According to r²SCAN, B-Ta2O5 (C2/c) has a formation energy per atom of -3.09 eV/atom. Experimentally, Ta2O5 (β, orthorhombic) has a formation enthalpy of -2047.3 kJ/mol, or -3.0313 eV/atom.
According to r²SCAN, Cu2ZnSiSe2S2 (C2) has a formation energy per atom of -0.58 eV/atom.